DFT results

OFR2 predicts that NbRh2Al3 (P4/mmm) (-2% biaxial strain in the (001) plane) has a volume of 14.0 Å³/atom.
HSE06 gives tetragonal La2Zn2AsSbO2 (P4mm) (+2.4% biaxial strain in the (001) plane) (remark: without LO-TO splitting) a highest zone-center phonon of 393 cm-1.
PBEsol gives trigonal Ge4SiC3 (P3m1) a volume of 14.3 Å³/atom.
r2SCAN+rVV10 gives Cd5ZnSSe5 (R3) (+0.5% biaxial strain in the (0001) plane) an energy relative to the unstrained cell of 0.382 meV/atom and a mean in-plane stress, positive in tension of 0.455 GPa.
PET-OMAD-S+D3(BJ) (machine-learned potential) predicts that tetragonal ordered ZnSe0.8Te0.2 (I-4m2) (remark: without LO-TO splitting) has a highest zone-center phonon of 240 cm-1.
r2SCAN+SOC gives orthorhombic TiNb2VN4 (Pmm2) a density of states within about 0.2 eV of the Fermi level of 0.422 states/eV per atom.
optPBE-vdW gives orthorhombic HfRuNiZn (Pmmm) a formation energy of -0.46 eV/atom.
SOGGA gives trigonal In4P2BiSb (P3m1) a calculated band gap of 0.00 eV.
HISS predicts that orthorhombic BeCdSeTe (Pmm2) (+1.5% biaxial strain in the (100) plane) has a volume of 25.6 Å³/atom.
mBEEF predicts that cubic TiNb (Pm-3m) has a volume of 17.0 Å³/atom.
OFR2 predicts that PdPt2Bi2 (R-3m) (+1% biaxial strain in the (0001) plane) has a calculated band gap of 0.00 eV.
PBEsol gives CsCl-type CoGa a formation energy of -0.32 eV/atom. In the lab, CoGa (Pm-3m) shows a formation enthalpy of -0.37 eV/atom (B2).
r2SCAN predicts that trigonal YLaAl2Si2 (P-3m1) (remark: doubtful) has a Drude plasma energy (in the basal plane) of 2.922 eV.
HSE03 predicts that NiAs-type SnCu (remark: without LO-TO splitting) has a highest zone-center phonon of 223 cm-1.
PET-MAD-S 1.6 (machine-learned potential) gives orthorhombic Mg3CaO4 (Cmmm) a volume of 10.4 Å³/atom.
TM gives tetragonal ordered Ti0.5Zr0.5TaSi (I4mm) a volume of 17.2 Å³/atom.